DFT results

compound  case  method  remark  avg. W-Ta bond length, deposit–substrate [Å]
body-centred cubic tungsten (100) surface carrying one tantalum adatom per surface cell  surface area per cell: 161 Å²  r2SCAN meta-GGA  the bare face reconstructs in this cell  2.72